Calculations on CaHo<sub>2</sub>O<sub>4</sub> (Fd-3m) with r2SCAN yield a theoretical density of 6.62 g/cm3.
Calculations on YSbO<sub>3</sub> (Pnma) with HSE06 yield a calculated minimum vertical gap between the valence and conduction bands of 3.85 eV.
Calculations on MnNb<sub>2</sub>S<sub>4</sub> (Pc) with r2SCAN+rVV10 yield a net magnetic moment μ of 0.0 μ_B/atom.
Calculations on Na<sub>2</sub>PdBr<sub>5</sub> (P-1) with r2SCAN+rVV10 yield a calculated band gap of 0.4 eV.
With r2SCAN, we obtain for Cs<sub>2</sub>TlBiF<sub>6</sub> (P-3m1) a net magnetic moment μ of 0.0 μ_B/atom.
Calculations on LiO3 (I41md) with r2SCAN yield a calculated minimum vertical gap between the valence and conduction bands of 2.73 eV.
Calculations on Mn3Ni4Be2Tl (I4/mmm) with the learned potential PET-OMATPES, at its own relaxed structure and not DFT's yield a V<sub>0</sub> (MLIP-relaxed structure) of 13.12 Å3/atom, a MLIP formation energy (MLIP-relaxed structures) of -0.217 eV/atom and a formation energy with respect to competing phases, with relaxations and energies from the same ML interatomic potential of 126 meV/atom.
With HSE06, we obtain for LiMn4GaSe6 (P63) a largest site-resolved magnetic moment of 4.39 μB, a μ<sub>0M</sub> of 0.00 T and an energetic preference for ferromagnetism over the lowest-lying alternative ordering of -60 meV per magnetic atom.